{"compound": "CuAu2SbSe4", "space_group": "I-4", "method": "PET-OMat-S (machine-learned potential)", "remark": "doubtful: the cell and its end members may not have kept one structure", "mixing energy relative to Cu3SbSe4 and Au3SbSe4 in the I-42m structure [meV atom⁻¹]": 4.540}